{"compound": "anatase-type stannic oxide", "system": "under uniaxial strain of -3% in the [110] direction, other dimensions fixed", "experiment": "SnO2 (P42/mnm): band gap 3.5 eV (n-type electrode)", "method": "GGA-PBEsol", "calculated bandgap [eV]": 1.75}
{"compound": "germanium(II) sulfide", "system": "nanosheet, ε_biax = +1% in plane", "method": "HSEsol", "calculated bandgap [eV]": 2.48}
{"compound": "GaIn2P3", "space_group": "I-4m2", "system": "biaxial ε∥ = -1%, (001) plane", "method": "HSE06@PBE", "calculated bandgap [eV]": 1.61}
{"compound": "In2Ca3As4", "space_group": "Pnnm", "method": "HSEsol", "calculated bandgap [eV]": 0.80}
{"compound": "Si3Ge5", "space_group": "Cm", "system": "+1.5% biaxial strain in the (001) plane, other dimensions held", "method": "GGA-PBEsol", "calculated bandgap [eV]": 0.00}
{"compound": "NbTaLi2O6", "space_group": "R3", "system": "under biaxial strain of +4.5% in the (0001) plane, other dimensions fixed", "method": "GGA-PBE", "calculated bandgap [eV]": 3.95}
{"compound": "AlInO3", "space_group": "Cm", "system": "biaxial ε∥ = +2%, (010) plane", "method": "GGA-PBE", "calculated bandgap [eV]": 1.66}
{"compound": "caesium bromide", "space_group": "Pm-3m", "system": "constrained to the TlBr lattice", "experiment": "unstrained CsBr (CsCl type, Pm-3m): band gap 7.3 eV (mostly low-temperature values)", "method": "B3LYP", "calculated bandgap [eV]": 5.95}
{"compound": "wurtzite aluminium antimonide", "experiment": "AlSb (F-43m): band gap 1.62 eV (300 K)", "method": "GGA-PBEsol", "calculated bandgap [eV]": 0.97}
{"compound": "VW2MoS8", "space_group": "P-6m2", "method": "rVV10", "calculated bandgap [eV]": 0.00}
{"compound": "Al2GaIn3N6", "space_group": "Cm", "method": "GGA-PBE", "calculated bandgap [eV]": 0.80}
{"compound": "ordered Sn0.625Ge0.375O", "space_group": "Cm", "system": "P = 0.5 GPa", "method": "rev-vdW-DF2", "calculated bandgap [eV]": 1.34}